Computed values

1. Br-passivated 2×1 Si(100) surface with each dimer atom capped by a single Br, one impact of a neutral 25 eV Xe atom, incident along the normal, on a line that passes 0.93 Å from Br 2.1 Å above the top and 0.70 Å from Si at the top, slab at 0 K, at the moment of the greatest force on the projectile: RPBE on r2SCAN geometries (remark: not checked against measurements; one trajectory, not a mean) potential energy relative to the slab at rest and the projectile at infinity 9.46 eV